DFT results

Within DD-PBE0 on HSE06 geometries, interstitial Zn in c-silicon (charge +1, spin 1/2, about Td symmetry, nucleus: Si with 4 Si at 2.35 to 2.36 Å, 4.72 Å from the atom with the most spin, mean of 4 alike) (remark: probably depends on the cell's size; the isotropic part lacks core polarization) is found to have an isotropic part of the ²⁹Si hyperfine tensor of -15.3 MHz and an anisotropic HF interaction constant b for ²⁹Si (defined by A∥ = a + 2b) of -0.23 MHz.